DFT results

Q: What does r2SCAN give for Zn2Ge3O8 (P4332)?
A: The total magnetic moment per atom is 0.00 μB per atom.

Q: What does r2SCAN+rVV10 give for Th4Ge3S (I4/mmm)?
A: The total magnetic moment per atom is 0.00 μB per atom.

Q: What does r2SCAN+U+rVV10 give for Ni3V2O8 (Cmce) (remark: the magnetic order is undecided)?
A: The total magnetic moment per atom is 0.15 μB per atom.

Q: What does r2SCAN give for HfNbSn (Cmce)?
A: The total magnetic moment per atom is 0.00 μB per atom.

Q: What does r2SCAN+U give for ZrV2O4 (zirconium vanadium oxide) (Cmmm)?
A: The total magnetic moment per atom is 0.00 μB per atom.

Task: estimate the r2SCAN+U result for Ba3Sr5MnTi7O24 (Cm).
Answer: total magnetic moment per atom 0.00 μB per atom

Task: estimate the rev-vdW-DF2 result for ScAl2CON (R-3m).
Answer: total magnetic moment per atom 0.00 μB per atom

Q: What does r2SCAN+U give for Fe9Al7O24 (iron aluminum oxide) (P1) (remark: the magnetic order is undecided)?
A: The total magnetic moment per atom is 0.38 μB per atom.

Q: What does r2SCAN give for intermetallic PaZrTc2 (Fm-3m)?
A: The total magnetic moment per atom is 0.00 μB per atom.

Task: estimate the r2SCAN result for NaAl2Ge2 (sodium aluminum germanide) (P6_3/mmc).
Answer: total magnetic moment per atom 0.00 μB per atom

Q: What does r2SCAN give for intermetallic Ca3Ga3Al (C2/m)?
A: The total magnetic moment per atom is 0.00 μB per atom.

Q: What does r2SCAN give for ScHf3 (Pm-3m)?
A: The total magnetic moment per atom is 0.00 μB per atom.

Q: What does r2SCAN give for intermetallic TiNiZn3 (Pm-3m)?
A: The total magnetic moment per atom is 0.00 μB per atom.

Task: estimate the r2SCAN result for MnPd15Au4 (P4/mmm).
Answer: total magnetic moment per atom 0.38 μB per atom

Q: What does r2SCAN+rVV10 give for Ag4TeO5 (C2/c)?
A: The total magnetic moment per atom is 0.00 μB per atom.

Task: estimate the r2SCAN result for SrAlRuO5 (strontium aluminum ruthenium oxide) (C2/c).
Answer: total magnetic moment per atom 0.00 μB per atom

Q: What does r2SCAN give for Ce2Sb (cerium antimonide) (I4/mmm)?
A: The total magnetic moment per atom is 1.07 μB per atom.

Task: estimate the HSE06+D3 result for ordered As2Se1.5S1.5 (Pmc2_1).
Answer: total magnetic moment per atom 0.00 μB per atom

Task: estimate the r2SCAN result for Sr3Ir2O9 (strontium iridium oxide) (R-3c).
Answer: total magnetic moment per atom 0.00 μB per atom

Q: What does r2SCAN+U give for Li4Mo3O8 (C2)?
A: The total magnetic moment per atom is 0.00 μB per atom.

Task: estimate the r2SCAN+rVV10 result for La2InBi4 (P-4m2).
Answer: total magnetic moment per atom 0.00 μB per atom

Q: What does r2SCAN give for intermetallic Li3MgGa2 (C2/m)?
A: The total magnetic moment per atom is 0.00 μB per atom.

Q: What does r2SCAN give for CuCrHfSe4 (copper chromium hafnium selenide) (Imma)?
A: The total magnetic moment per atom is 0.00 μB per atom.

Task: estimate the r2SCAN result for KV3O7 (potassium vanadium oxide) (Pmmn) (remark: the magnetic order is undecided).
Answer: total magnetic moment per atom 0.18 μB per atom